{"formula": "Hf6CO2", "sg": "P-31m", "xc": "DFT-HSE06", "elastic modulus C33 [GPa]": 318.0, "elastic modulus C44 [GPa]": 56.65, "Poisson's ratio (Hill)": 0.313, "longitudinal acoustic velocity (polycrystalline average) [km/s]": 4.613, "vt (polycrystal) [km/s]": 2.405, "ΘD (elastic) [K]": 320.4}